formula	space group	system	functional	remark	result
theta-aluminium oxide	-	complex formed by Si incorporated on the Al sublattice and Mg incorporated on the Al sublattice, -1 charge state, spin-1/2, at Al sites with 4 and 6 O neighbors at average distances of 1.77 and 1.93 Å respectively, near-C1 symmetry	r2SCAN on HSE06 geometries	this charge is never the stable one	net unpaired spin on all aluminum atoms combined 0.21 electrons; net unpaired spin on all magnesium atoms combined 0.00 electrons; net unpaired spin on all oxygen atoms combined 0.41 electrons; net unpaired spin on all silicon atoms combined 0.38 electrons
baddeleyite (zirconium oxide)	-	complex formed by Si incorporated on the Zr sublattice and Al incorporated on the Zr sublattice, 0 charge state, S = 1/2, symmetry close to C1	DD-PBE0 on HSE06 geometries	a lower, rearranged state exists	net unpaired spin on all aluminum atoms combined 0.00 electrons; net unpaired spin on all oxygen atoms combined 1.02 electrons; net unpaired spin on all silicon atoms combined -0.01 electrons; net unpaired spin on all zirconium atoms combined -0.02 electrons
wurtzite aluminum nitride	-	Zn incorporated on the Al sublattice, 0 charge state, S = 1/2, near-C3v symmetry	r2SCAN on HSE06 geometries	-	net unpaired spin on all aluminum atoms combined 0.00 electrons; net unpaired spin on all nitrogen atoms combined 0.94 electrons; net unpaired spin on all zinc atoms combined 0.05 electrons
MgO	Fm-3m	Al on Mg's site next to Ti on Mg's site, charge +1, spin 1, about C2v symmetry	PBEsol on HSE06 geometries	-	net unpaired spin on all aluminum atoms combined 0.01 electrons; net unpaired spin on all magnesium atoms combined 0.12 electrons; net unpaired spin on all oxygen atoms combined 0.31 electrons; net unpaired spin on all titanium atoms combined 1.56 electrons